Computed values

r2SCAN meta-GGA run on Mo at the Σ5 (310)[001] symmetric tilt grain boundary in bcc W, substituting for W, 3.15 solute atoms per nm² finished: minimum Mo–W separation = 2.55 Å, net atomic charge of the Mo solute from Bader analysis = 0.15 e, change in grain boundary normal expansion with respect to the clean boundary = -0.01 Å